DFT results

Formula  Symmetry  System  Functional  Result
GaAl2BN4  I-42m  biaxial ε_∥ = -0.8%, (100) plane  revTPSS  volume per atom 9.3 Å^3/atom
ε-TiH2  -  at 7.5 GPa  DFT (PBE)  density of states within about 0.2 eV of the Fermi energy 0.340 states/eV per atom; avg. Fermi velocity v_F 2.726 10⁵ m/s; orientationally averaged unscreened plasma frequency 3.266 eV; bare in-plane plasma frequency ω_p,ab 3.188 eV; ħω_p,c 3.418 eV; (ρλ)_avg over directions 15.29 10⁻¹⁶ Ω m²